Simulation summary

r2SCAN meta-GGA run on MoNiP (P-62m), cobalt substitutional on nickel (Co(Ni)), 1 in 9 (remark: doubtful: it includes the strain energy of another functional's geometry) finished: substitution energy = -0.02 eV
SevenNet-l3i5+D3(BJ) (machine-learned potential) run on ordered In0.2Ga0.8N (I-4), phosphorus substitutional on nitrogen (P(N)) (next to 4 Ga), 1 in 15 finished: substitution energy = 1.92 eV
MACE-MPA-0 (machine-learned potential) run on InCu3O2 (R-3m), nitrogen substitutional on oxygen (N(O)), 1 in 8 finished: substitution energy = 2.48 eV
DFT (PBE) run on Al4As3Sb (R3m), Te substituting for As (site 2 of 3), 1 in 12 (remark: doubtful) finished: substitution energy = 1.01 eV
AM05 run on GeC (Cm), indium substitutional on germanium (In(Ge)) (site 5 of 5), 1 in 15 (remark: doubtful: it includes the strain energy of another functional's geometry) finished: substitution energy = 2.34 eV
PET-OMAD-S (machine-learned potential) run on Sn2Si4C5Ge (Cm), boron substitutional on silicon (B(Si)) (site 1 of 4), 1 in 12 finished: substitution energy = 0.94 eV
DFT (PBE) run on CdZnSSe (P3m1), As substituting for S (next to 3 Cd and 1 Zn), 1 in 8 finished: substitution energy = 2.21 eV
DFT-LDA run on ordered InTe0.5Se0.5 (P1), arsenic substitutional on selenium (As(Se)) (site 3 of 4), 1 in 8 (remark: doubtful: it includes the strain energy of another functional's geometry) finished: substitution energy = 1.30 eV
r2SCAN meta-GGA run on HfMoCN (P3m1), O substituting for N, 1 in 9 finished: substitution energy = -1.84 eV
PBEsol+D3 run on Sn3N4 (P31c), sulfur substitutional on nitrogen (S(N)) (site 4 of 4), 1 in 16 (remark: doubtful: it includes the strain energy of another functional's geometry) finished: substitution energy = -0.32 eV
DFT (PBEsol) run on Zn2SiO4-II, antimony substitutional on silicon (Sb(Si)), 1 in 4 finished: substitution energy = 6.21 eV
DFT (PBE) run on MgHgS2 (P-4m2), Al substituting for Hg, 1 in 8 finished: substitution energy = -1.41 eV
WC run on Ba2Pd7Hg3O14 (C2/m), tin substitutional on palladium (Sn(Pd)) (site 4 of 4), 1 in 7 (remark: doubtful: it includes the strain energy of another functional's geometry) finished: substitution energy = -0.71 eV
WC run on HfTiN2 (P2/m), Pb substituting for Ti (site 2 of 2), 1 in 6 (remark: doubtful: it includes the strain energy of another functional's geometry) finished: substitution energy = 7.89 eV
PBE+D3(BJ) run on ordered Mo0.5W0.5S2 (P-6m2), vanadium substitutional on molybdenum, 1 in 4 finished: substitution energy = 0.09 eV
DFT (PBE) run on Hf2SSeTe2 (P3m1), Nb substituting for Hf (site 2 of 4), 1 in 12 (remark: doubtful: it includes the strain energy of another functional's geometry) finished: substitution energy = 1.47 eV